Computed values

formula; method; remark; result
R-3m YOF(0001) on Cm AlGa3N4(010) [wurtzite (11-20)]; r2SCAN+rVV10; -; "W_sep 0.724 J/m^2; d_min (film–substrate) 1.74 Å; interface dipole potential -1.05 eV"
Fm-3m TaN(100) on P63mc BeO(10-10); r2SCAN+rVV10; this method failed a lab check: work of separation; W_sep 0.993 J/m^2